{"formula": "Ag7In", "sg": "Fm-3m, cubic", "xc": "WC", "remark": "doubtful: the k-mesh, or the interpolation on it, may be too coarse", "density of states within about 0.2 eV of the Fermi level [states/eV per atom]": 0.209}
{"formula": "HfTiZr2Ta4Ge4", "sg": "P4mm, tetragonal", "case": "+1% axial strain in the [100] direction", "xc": "r²SCAN", "lattice constant c [Å]": 14.67, "density [g/cm³]": 10.82, "mean distance to the nearest neighbour [Å]": 2.744, "shortest distance from Hf to its first shell of neighbours [Å]": 2.793, "longest distance from Hf to its first shell of neighbours [Å]": 2.799, "mean transverse strain [%]": -0.422}
{"formula": "Sn4H8N2S2", "sg": "C2/c, monoclinic", "case": "under biaxial strain of +1% in the (001) plane", "xc": "rVV10", "hole mass (harmonic mean over directions) [m_e]": 2.225, "energy relative to the unstrained cell [meV/atom]": 0.274, "mean in-plane stress, positive in tension [GPa]": 0.247}
{"formula": "MnCr4Ir4", "sg": "Imm2, orthorhombic", "xc": "GGA-PBEsol", "remark": "not the ground state", "volume [Å³/atom]": 12.6}
{"formula": "Cr4Cu2CN", "sg": "Pmm2, orthorhombic", "case": "-0.75% axial strain in the [001] direction", "xc": "r²SCAN", "remark": "doubtful", "magnetic moment [μB/atom]": 0.08}
{"formula": "CsCl-type CsBr", "sg": "Pm-3m", "case": "-0.8% biaxial strain in the (110) plane", "xc": "r²SCAN", "energy relative to the unstrained cell [meV/atom]": 0.636, "mean in-plane stress, positive in tension [GPa]": -0.266}
{"formula": "HfAu2", "sg": "I4/mmm, tetragonal", "case": "at 9 GPa", "xc": "r²SCAN+SOC", "density of states within about 0.2 eV of the Fermi level [states/eV per atom]": 0.445, "mean Fermi velocity [10⁵ m/s]": 3.036}
{"formula": "KRb3Li4Te4", "sg": "Amm2, orthorhombic", "xc": "GW (G₀W₀@r²SCAN)", "computed band gap [eV]": 3.81}
{"formula": "CuHg2GaTe4", "sg": "I-4, tetragonal", "xc": "MACE-MPA-0 (machine-learned potential)", "remark": "without LO-TO splitting", "highest zone-center phonon [cm-1]": 174}
{"formula": "Ti3Co2Cu2", "sg": "I4/mmm", "case": "at 3 GPa", "xc": "r²SCAN", "volume [Å³/atom]": 13.2}
{"formula": "GaS", "sg": "R-3m, rhombohedral", "case": "at 4 GPa", "xc": "r²SCAN+D3(BJ)", "hole mass (harmonic mean over directions) [m_e]": 0.380}
{"formula": "VBr2Cl", "sg": "Ama2, orthorhombic", "xc": "r²SCAN", "magnetic moment [μB/atom]": 0.50}
{"formula": "LiPd2In", "sg": "Fm-3m", "case": "on the lattice of ZrPd2In", "xc": "SevenNet-l3i5 (machine-learned potential)", "elastic constant C11 [GPa]": 41.50, "elastic constant C12 [GPa]": 51.05, "elastic constant C44 [GPa]": 21.36}
{"formula": "C14H24Sn2", "sg": "C2/m, monoclinic", "xc": "r²SCAN+D3(BJ)-ATM+SOC", "volume [Å³/atom]": 10.7}
{"formula": "Ce4Pt3Au", "sg": "Pmm2, orthorhombic", "xc": "LDA+SOC", "density of states within about 0.2 eV of the Fermi level [states/eV per atom]": 3.885, "largest spin moment on one atom [μB]": 0.396, "largest orbital moment on one atom, in size [μB]": 0.421}
{"formula": "Sr4GeTeSe4", "sg": "I4/m", "case": "on the lattice of Ca4GeTeSe4", "xc": "GGA-PBEsol", "computed smallest direct gap [eV]": 1.417}
{"formula": "WSnO4", "sg": "Pnna", "case": "+3% shear strain between [001] and [100]", "observed": "unstrained WSnO4 (β, P213): optical gap = 2.91 eV (powder, microcubes)", "xc": "HSE06", "computed smallest direct gap [eV]": 2.255, "energy relative to the unstrained cell [meV/atom]": 1.218, "shear stress [GPa]": 0.875}
{"formula": "Ru7Al", "sg": "Fm-3m, cubic", "case": "under +6.75% shear between [110] and [001]", "xc": "r²SCAN", "mean distance to the nearest neighbour [Å]": 2.618, "shortest distance from Ru to its first shell of neighbours [Å]": 2.618, "longest distance from Ru to its first shell of neighbours [Å]": 2.746}
{"formula": "Ge2SeTe", "case": "atomically thin sheet", "xc": "HSE12", "ionization potential [eV]": 4.50}
{"formula": "Au8In2SnPbSb4", "sg": "Cmmm, orthorhombic", "case": "under +1.5% shear between [100] and [010]", "xc": "MACE-MPA-0 (machine-learned potential)", "energy relative to the unstrained cell [meV/atom]": 0.034, "shear stress [GPa]": 0.030}
{"formula": "KFeO6I", "sg": "P312, trigonal", "case": "at 5 GPa", "xc": "LDA+U", "remark": "doubtful: it relaxed to a cell whose proportions differ from the given one's by over 8%", "volume [Å³/atom]": 13.2}
{"formula": "delafossite CuAlO2", "sg": "R-3m", "case": "+2% uniaxial strain along [1-100]", "xc": "HSE06", "computed band gap [eV]": 3.46}
{"formula": "PtZr3S6Se2", "sg": "R-3m, rhombohedral", "case": "-1.6% axial strain in the [0001] direction", "xc": "HSE06", "volume [Å³/atom]": 23.1}
{"formula": "Kr", "sg": "P63/mmc, hexagonal", "observed": "Kr (solid, Fm-3m): band gap = 11.6 eV (single crystal)", "xc": "HSE06+D3", "computed smallest direct gap [eV]": 8.639}
{"formula": "Rb3CrO4", "sg": "I-42m", "case": "on the lattice of K3CrO4", "xc": "LDA+U", "magnetic moment [μB/atom]": 0.12}
{"formula": "chalcopyrite AgAlSe2", "xc": "MACE-MPA-0 (machine-learned potential)", "bulk modulus [GPa]": 51}
{"formula": "Cr2Ni2AgAu3", "sg": "Fmmm, orthorhombic", "xc": "GGA-PBEsol", "bulk modulus [GPa]": 166}
{"formula": "V2WMn2", "sg": "R-3m, rhombohedral", "xc": "GGA-PBEsol", "bulk modulus [GPa]": 264}
{"formula": "Mg4HgO5", "sg": "I4/m", "xc": "HSE06", "computed band gap [eV]": 2.12}
{"formula": "RhRu4Ni3", "sg": "P2/m, monoclinic", "xc": "HSE06", "volume [Å³/atom]": 12.4}
{"formula": "SrMg2Bi2O8", "sg": "R-3, rhombohedral", "xc": "mBEEF", "electron effective mass [m_e]": 0.38}
{"formula": "V2MoSe6", "sg": "P-6m2, hexagonal", "xc": "sX-LDA", "largest spin moment on one atom [μB]": 1.929}